Ti2PtPdIn2 [P-6m2], Zn substituting for In (next to 3 Pd, 2 Pt and 6 Ti), 1 in 12 by N12 (remark: doubtful: it includes the strain energy of another functional's geometry) → substitutional energy 0.05 eV
hexagonal-diamond germanium [P63/mmc], substitutional Ni atom, 1 in 48 by DFT (r2SCAN) (remark: doubtful) → substitutional energy 1.13 eV
cubic zirconium vanadate [Pa-3], substitutional As on the O site (next to 1 V), 1 in 28 by r2SCAN+D3(BJ)-ATM (remark: doubtful: it includes the strain energy of another functional's geometry) → substitutional energy 5.72 eV
zinc-blende indium(III) antimonide, substitutional Al on the In site, 1 in 16 by rVV10 (remark: doubtful: it includes the strain energy of another functional's geometry) → substitutional energy -0.11 eV
AlB2-type TiB2 [P6/mmm], Ge substituting for Ti, 1 in 8 by DFT (LDA) (remark: doubtful: it includes the strain energy of another functional's geometry) → substitutional energy 7.24 eV
WTi2Si2C5 [R3m], Ge substituting for C (site 3 of 5), 1 in 20 by hybrid DFT (HSE06) → substitutional energy 3.78 eV
Ag2CuSbS4 [I-42m], substitutional P on the S site, 1 in 16 by SevenNet-l3i5 (machine-learned potential) → substitutional energy 0.83 eV
Pt2NiAl3 [R3m], substitutional Ga on the Al site (site 1 of 3), 1 in 12 by PBEsol+SOC → substitutional energy 0.45 eV
Ga7AlAs8 [Fmm2], substitutional Si on the Ga site (site 2 of 3), 1 in 14 by BEEF-vdW (remark: doubtful: it includes the strain energy of another functional's geometry) → substitutional energy 1.16 eV
antimony(III) sulfide (Sb2S3) [P-1], substitutional Pb on the Sb site (site 3 of 4), 1 in 16 by r2SCAN+rVV10 (remark: doubtful: it includes the strain energy of another functional's geometry) → substitutional energy 1.02 eV
Sc4IrPd3 [P4/mmm], substitutional Ag on the Pd site (14-fold site), 1 in 12 by DFT-PBEsol (remark: doubtful) → substitutional energy 1.30 eV
trirutile zinc tantalate, substitutional Ge on the O site (site 1 of 2), 1 in 24 by DFT (r2SCAN) → substitutional energy 8.67 eV
Mg2MoPd9 [P4/mmm], substitutional Cd on the Mg site, 1 in 8 by hybrid DFT (HSE06) → substitutional energy 0.84 eV
ScHf3Al8 [Cm], substitutional Cd on the Al site (site 2 of 4), 1 in 24 by DFT-PBEsol → substitutional energy 0.71 eV
Mg5PdZn2 [Fmmm], Ni substituting for Pd, 1 in 4 by optB88-vdW (remark: doubtful: it includes the strain energy of another functional's geometry) → substitutional energy 1.54 eV
Si8C7Ge [Pmm2], B substituting for C (site 2 of 5), 1 in 14 by DFT (r2SCAN) → substitutional energy 0.29 eV
Zr2Pt2GaBi [I-42d], Tl substituting for Ga, 1 in 4 by DFT (r2SCAN) → substitutional energy 1.01 eV
LuCo3B2 [P6/mmm], substitutional Zr on the Lu site, 1 in 6 by r2SCAN+SOC → substitutional energy -0.29 eV
C15 TiCr2, substitutional Co on the Ti site, 1 in 8 by DFT (r2SCAN) → substitutional energy 1.68 eV
Ta3Nb5C4 [P3m1], substitutional Sc on the Ta site (site 1 of 3), 1 in 12 by PET-MAD-S 1.6 (machine-learned potential) → substitutional energy 0.29 eV
purple plague (AuAl2) [Fm-3m], substitutional vanadium on the Au site, 1 in 8 by DFT (r2SCAN) (remark: doubtful) → substitutional energy 3.18 eV
niobium diselenide (NbSe2) [P63/mmc], substitutional Pt on the Nb site (site 2 of 2), 1 in 16 by PET-OMAD-S (machine-learned potential) (remark: doubtful: it includes the strain energy of another functional's geometry) → substitutional energy 2.39 eV
ω-tungsten diboride, substitutional Ta on the W site, 1 in 16 by DFT (r2SCAN) → substitutional energy -1.17 eV
HfZrTi2N4 [R-3m], substitutional Ta on the Hf site, 1 in 4 by DFT (r2SCAN) → substitutional energy 1.62 eV